## Ca₃N₂ (space group R3̄c, #167)
r2SCAN+rVV10 results
ρ_calc: 2.74 g/cc
formation energy with respect to competing phases: 14 meV atom⁻¹
E_coh: 4.23 eV atom⁻¹
experiment: Ca3N2 (α, Ia-3): density = 2.67 g/cm³ (X-ray)